First-principles data

NiBaTeO6 in P312, trigonal | r²SCAN+U | maximum TSM electromechanical coupling k² 3.0 % | maximum effective transverse piezoelectric coefficient e31,f 0.61 C m⁻² | (e31,f²/ε)_max 3.5 GPa